DFT results

Formula  Space group  Method  Remark  Pugh's ductility index (B/G)  v_l [km s⁻¹]  Speed of sound (transverse waves) [km s⁻¹]  Average speed of sound [km s⁻¹]  Characteristic Debye temperature Θ [K]  κ_min [W/m·K]
Hf3Pd2Al4  C2/m  r²SCAN  metallic, and in good metals electrons carry most of the heat  1.94  5.07  2.80  3.12  359  0.89
cubic ZrAuIn  F-43m, No. 216  r²SCAN  -  2.12  4.42  2.38  2.65  280  0.64
VAs  Cmcm  r²SCAN  metallic, and in good metals electrons carry most of the heat  1.37  5.79  3.52  3.89  457  1.1
Fe2As3Se  Pm  r²SCAN  metallic, and in good metals electrons carry most of the heat  1.19  5.67  3.57  3.93  467  1.1